We ran PBEsol on randomly placed Ni atoms on Al sites in Ni3Al (Pm-3m) (2.9 per 100 lattice sites, or 12% of the Al sites, begun with parallel moments) and found that its typical spacing from one aluminum atom to the closest other aluminum atom is 3.50 angstrom, its typical interatomic distance from aluminum to the closest nickel atom is 2.48 angstrom and its typical spacing from one nickel atom to the closest other nickel atom is 2.48 angstrom.

When a freestanding 0.52-nm-thick (0001)-oriented thin film of Al₃Pt₂ (P3̄m1, #164) (5 atomic planes, both surfaces ending in Al 0.97 Å above the adjacent Pt plane as cut) is calculated with RPBE on rescaled r²SCAN geometries, the density of states at the Fermi level is 0.316 states/(eV atom).